Computed values

Task: estimate the r2SCAN result for cubic Ca$_{4}$NaB$_{3}$N$_{6}$ (Im-3m).
Answer: in-plane strain for the best match to the Ge(001) substrate without symmetry breaking 11.1 %, minimal coincident interface area (MCIA) with Ge(001) at 2% tolerance 209 Å², ε$_{misfit}$ for the best simple lattice match to Ge(001) without symmetry breaking 11.1 % and misfit strain for the best simple lattice match to Ge(001) 11.1 %

Task: estimate the r2SCAN result for tetragonal ordered AgGa$_{0.5}$Al$_{0.5}$S$_{2}$ (I-4).
Answer: in-plane strain for the best match to the Ge(001) substrate without symmetry breaking 1.2 %, minimal coincident interface area (MCIA) with Ge(001) at 2% tolerance 32 Å², ε$_{misfit}$ for the best simple lattice match to Ge(001) without symmetry breaking 1.25 % and misfit strain for the best simple lattice match to Ge(001) 1.2 %

Task: estimate the r2SCAN result for Ba8Zr3Sb4O24 (Pm-3m).
Answer: in-plane strain for the best match to the Ge(001) substrate without symmetry breaking 3.3 %, ε$_{misfit}$ for the best simple lattice match to Ge(001) without symmetry breaking 3.3 % and misfit strain for the best simple lattice match to Ge(001) 3.3 %